Simulation summary

bare Ni(111), surface Ni atom (bonded to 9 Ni, and to Co of the adsorbate; 0.1 Å below the adsorbate-free surface's top heavy atom) beside the adsorbed product of the step CoCp(CO)2 → Co(C5H5)(CO)* + CO*, coverage 1.20 per nm²
functional: r2SCAN on r2SCAN+rVV10 geometries
remark: the product may have lower forms
Bader charge of Ni (ground state): -0.09 e
Bader charge of Ni (with the core hole, counting its charge): 0.07 e
local spin moment of Ni (ground state): 0.73 μB
local spin moment of Ni (with the core hole): -0.01 μB